Calculated properties

Crystal	Symmetry	System	Method	Remark	Result	measured
zincblende Si0.5Ge0.5	F-43m, cubic	under biaxial strain of +3.6% in the (111) plane	LC-ωPBE	-	calculated minimum direct energy gap 6.731 eV; E_strain 39.48 meV atom⁻¹; average in-plane stress (tensile positive) 8.544 GPa	-
Sc2O2Se	P-3m1, trigonal	-	r2SCAN meta-GGA	without LO-TO splitting	highest optical phonon frequency at Γ 511 1/cm	-
InS (indium(II) sulfide)	I4/mmm, tetragonal	-	HSE06 hybrid DFT	-	calculated minimum direct energy gap 0.985 eV	InS (β, orthorhombic): smallest direct gap = 2.58 eV
V5Ru	Cmmm, orthorhombic	-	vdW-DF2	-	electronic DOS in a window of about ±0.2 eV centered on the Fermi energy 0.988 states/eV per atom	-
Pt3TeS5	Cm	+1.5% uniaxial strain along [010]	rev-vdW-DF2	-	calculated energy band gap 0.00 eV	-
BeAg2SnTe4	I-4, tetragonal	-	SOGGA	-	volume per atom 28.9 Å³/atom	-
SrAgBi	P63mc, hexagonal	-	r2SCAN meta-GGA	-	lowest optical-branch frequency at the BZ center (negative for an imaginary mode) 20.29 1/cm	-
GeSi5	I-4m2	at 2 GPa	Tersoff (force field)	-	volume per atom 20.0 Å³/atom	-
ordered Mg0.2Cd0.8Se	I-4m2, tetragonal	-	PET-OMAD-S (machine-learned potential)	-	isotropic shear modulus μ (Hill approximation) 14.01 GPa; Young's modulus E in the Hill approximation 38.42 GPa; elastic tensor component C11 73.16 GPa; elastic tensor component C12 32.33 GPa; elastic tensor component C13 44.39 GPa; elastic tensor component C33 59.16 GPa	-
Mg2Cu3In	Cmmm, orthorhombic	-	r2SCAN meta-GGA	-	ΔEf -0.06 eV/atom	-
wurtzite manganous oxide	-	-	PBEsol+DMFT	not the ground state	largest long-lived d-shell local moment in the paramagnetic state 4.830 μ_B; maximum equal-time d-shell moment 4.847 μ_B	-
KRbZnSe2	Ima2, orthorhombic	-	DFT-LDA	-	volume per atom 28.8 Å³/atom	-
CsSrInBr6	P312, trigonal	-	DFT (PBEsol)	-	isotropic shear modulus μ (Hill approximation) 3.39 GPa; Young's modulus E in the Hill approximation 9.20 GPa; elastic tensor component C11 19.64 GPa; elastic tensor component C12 12.90 GPa; elastic tensor component C13 8.15 GPa	-
Ba4PbO5	I4, tetragonal	-	r2SCAN meta-GGA	without LO-TO splitting	highest optical phonon frequency at Γ 406 1/cm	-
CaSb2SnO6	R3, rhombohedral	strained +1.5% in shear between [1-100] and [0001]	r2SCAN meta-GGA	doubtful	E_strain 0.235 meV atom⁻¹; shearing stress 0.301 GPa	-
AgScS2	P-4m2, tetragonal	-	DFT (PBEsol)	-	ΔEf -1.12 eV/atom	-
Ra3Sr3S5O	Cm	-	DFT (PBEsol)	-	volume per atom 28.6 Å³/atom	-
ordered ZnSe0.125Te0.875	P3m1, trigonal	under biaxial strain of -2% in the (10-10) plane	GW (G0W0@r2SCAN)	-	calculated energy band gap 1.81 eV	-
Sn2Si7C	R3m, rhombohedral	under biaxial strain of -0.75% in the (0001) plane	HSE06 hybrid DFT	-	electronic DOS in a window of about ±0.2 eV centered on the Fermi energy 0.065 states/eV per atom; E_strain 1.539 meV atom⁻¹; average in-plane stress (tensile positive) -1.572 GPa	-
Ba4RhAsBrCl	P2/m, monoclinic	-	DFT (PBEsol)	-	volume per atom 34.3 Å³/atom	-
CaZn2Ga3	P6/mmm	-	DFT (PBEsol)	-	ΔEf -0.23 eV/atom	-
B19 TiPd	-	strained +3.38% in shear between [001] and [100]	r2SCAN+SOC	-	electronic DOS in a window of about ±0.2 eV centered on the Fermi energy 1.033 states/eV per atom; Fermi-surface average of vF 3.226 10⁵ m/s; E_strain 1.815 meV atom⁻¹; shearing stress 1.207 GPa	-
LaMnAs	P4/nmm, tetragonal	-	BEEF-vdW	-	volume per atom 21.3 Å³/atom	-
HfRuNiAl	F-43m, cubic	-	r2SCAN meta-GGA	-	calculated energy band gap 0.00 eV	-